r²SCAN predicts that the FeB-type titanium monosilicide (1 1 0) surface (Pnma, no. 62) (9.5 Å thick layer) has a work function of 4.05 eV. optB88-vdW gives the (110) surface of ScZr3Cu4 (P4/mmm) (4.5 Å film) a work function of 3.60 eV. GGA-PBEsol gives the Pd₃Ca₂Sb₂ (1 0 0) surface (C2/m, no. 12) (14.9 Å thick layer) a work function of 3.67 eV. r²SCAN predicts that a (001) film of Cr2Rh5 (about 10 Å thick ({11-23} on the underlying hexagonal axes), with Ni for the outermost Rh) (remark: doubtful) has a work function of 4.31 eV. vdW-DF2 gives the (11-20) surface of Sr2Ag6Sn (P-3m1) (11.9 Å film) a work function of 4.11 eV. r2SCAN+rVV10 gives the ZnCu₄La₅ (1 0 1) surface (P4/mmm, no. 123) (10.6 Å thick layer) a work function of 3.13 eV. HISS predicts that a (010) film of CaPtGa2 (about 10 Å thick, with Eu for the outermost Ca) has a work function of 2.70 eV. GGA-PBEsol predicts that the (010) surface of ScBiS2 (C2/c) (3.6 Å film) (remark: doubtful) has a work function of 4.88 eV. GGA-PBEsol predicts that a film with its surfaces parallel to the (100) planes of V₃C (about 8 Å thick, with tungsten in place of the outermost vanadium) has a work function of 4.86 eV. GGA-PBEsol gives the PtCo₂Ir (112̄0) surface (R3̄m, no. 166) (4.0 Å thick layer) a work function of 4.91 eV. HSE06 predicts that the SnRh₂ (0 0 1) surface (Pnma, no. 62) (8.0 Å thick layer) has a work function of 4.56 eV. WC predicts that the Ga₃B₂NP₄ (112̄0) surface (R3m, no. 160) (5.2 Å thick layer) has a work function of 5.20 eV. GGA-PBEsol predicts that the (110) surface of V3Cr2Ru (P4/mmm) (6.2 Å film) has a work function of 4.88 eV. GGA-PBEsol predicts that the ordered Rb₀.₅K₀.₅N₂ (0 1 0) surface (C2/m, no. 12) (4.4 Å thick layer) has a work function of 1.51 eV. GGA-PBEsol predicts that a (11-20) film of BaAuGe (about 9 Å thick (on the ordered crystal's own axes), with Sr for the outermost Ba) has a work function of 3.57 eV. HSE06 predicts that the Ni₂Ti₃Si₄ (0 0 1) surface (C2/m, no. 12) (13.6 Å thick layer) has a work function of 3.87 eV. HSE06 gives the V_Br⁰ defect in a sheet of ordered BiOCl₀.₅Br₀.₅ (-2% in-plane biaxial strain, 24-atom supercell) (remark: doubtful) a work function of 4.45 eV. r2SCAN+SOC gives the ZrY₂Sb₃ (1 1 0) surface (I4/mmm, no. 139) (12.0 Å thick layer) a work function of 3.75 eV. GGA-PBEsol predicts that the Ni₃La₂Si₂ (0 0 1) surface (C2/m, no. 12) (17.8 Å thick layer) has a work function of 3.77 eV. HSE06 predicts that the Pd₃Ge₄ (112̄0) surface (R3̄m, no. 166) (9.8 Å thick layer) has a work function of 4.66 eV. r2SCAN+rVV10 gives the ordered Ba₀.₅Ca₀.₅Ni₂Ge (112̄0) surface (P6̄m2, no. 187) (4.1 Å thick layer) a work function of 3.34 eV. r²SCAN gives the CuPS (0 1 0) surface (Pnma, no. 62) (8.8 Å thick layer) a work function of 5.12 eV. r²SCAN gives the Ga₂InB₂Sb₅ (112̄0) surface (R3m, no. 160) (6.1 Å thick layer) a work function of 4.20 eV. LDA gives the Al₂CuNi₃ (1 0 0) surface (Cmmm, no. 65) (3.5 Å thick layer) a work function of 4.48 eV. GGA-PBEsol gives the (110) surface of Ti5CrRh4 (P4/mmm) (8.4 Å film) a work function of 4.36 eV. GGA-PBEsol gives the (10-10) surface of Pd3Au3Ga2 (P-62m) (12.2 Å film) a work function of 4.89 eV. r²SCAN gives a film with its surfaces parallel to the (100) planes of Pd₂SrSi₂ (thickness ≈ 8 Å) a work function of 3.80 eV. r2SCAN+SOC predicts that the Ga₂V₃ (1 0 0) surface (P4/mbm, no. 127) (9.8 Å thick layer) has a work function of 4.40 eV. GAM gives the HfPo (0 0 1) surface (Fm3̄m, no. 225) (11.9 Å thick layer) a work function of 3.48 eV. HSE06 gives the (110) surface of CaLa2Ni2 (Cmmm) (12.1 Å film) a work function of 2.57 eV. TASK gives the PdPtTe₂Se₂ (0 1 0) surface (P2₁/c, no. 14) (13.0 Å thick layer) a work function of 4.78 eV. r2SCAN+SOC gives the PtTe₅ (1 0 0) surface (Cmmm, no. 65) (6.2 Å thick layer) a work function of 4.93 eV.